hexagonal WC (space group P6̄m2) (+0.8% uniaxial deformation along [0001]) was studied in rev-vdW-DF2, where its lowest Γ-point phonon frequency excluding acoustic modes (imaginary reported as negative) equals 571.9 cm^-1.
Within MACE-MPA-0 (machine-learned potential), Sn₂Zn₃Te₅ (space group I4̄m2) is found to have a lowest Γ-point phonon frequency excluding acoustic modes (imaginary reported as negative) of -25.33 cm^-1.
Cd4S2SeTe (space group R3m) was studied in r2SCAN, where its lowest Γ-point phonon frequency excluding acoustic modes (imaginary reported as negative) equals 24.43 cm^-1.
Within r2SCAN, CdCu (space group P4/mmm) is found to have a lowest Γ-point phonon frequency excluding acoustic modes (imaginary reported as negative) of 159.5 cm^-1.